Computed values

| crystal | space group | method | remark | bulk modulus B [GPa] |
|---|---|---|---|---|
| strontium zinc gallium nitride SrZnGaN | P4/nmm | DFT-PBEsol | - | 72 |
| Zn4SeTe3 | P3m1 | PET-OMat-S (machine-learned potential) | - | 45 |
| MgZn4S3Te2 | Imm2 | PET-OMat-S+D3(BJ) (machine-learned potential) | - | 59 |
| Sc2TiAl | Fm-3m | DFT (r2SCAN) | doubtful | 72 |